First-principles data

We ran DFT (r2SCAN) on the (021) face of Dy<sub>6</sub>CdTiO<sub>12</sub> in Cm, No. 8 and found that its surface energy γ is 1.21 J/m². When Ca<sub>2</sub>AgNi<sub>2</sub>V<sub>2</sub>O<sub>8</sub>(AsO<sub>4</sub>) in I4<sub>1</sub>/acd, No. 142 is calculated with r2SCAN+U (remark: without scattering by spins), the lattice thermal conductivity along the a axis at 300 K from the Boltzmann transport equation with r2SCAN+U is 2.88 W m-1 K-1, the lattice thermal conductivity along the b axis at 300 K (BTE, r2SCAN+U) is 2.88 W m-1 K-1, the phonon thermal conductivity in the c direction at 300 K from the BTE with r2SCAN+U force constants is 2.95 W m-1 K-1, the lattice thermal conductivity along the most conductive direction at 300 K (BTE, r2SCAN+U) is 2.95 W m-1 K-1 and the r2SCAN+U BTE mean phonon thermal conductivity at 300 K neglecting phonon-isotope scattering is 2.91 W m-1 K-1. We ran DFT (PBEsol) on K<sub>2</sub>LiVO<sub>4</sub> in P2<sub>1</sub>/c, No. 14 and found that its calculated minimum direct band gap is 4.02 eV. When BaNiH3 in Pm-3m is calculated with DFT (r2SCAN), the ratio of the second-largest to the largest principal plasma energy is 0.64, the solar-weighted absorptance of a planar surface is 61 %, the luminous transmittance in daylight (200 nm film) is 1 %, the −ε<sub>1</sub>/ε<sub>2</sub> at 555 nm is 0.00 and the R(555 nm) is 21 %.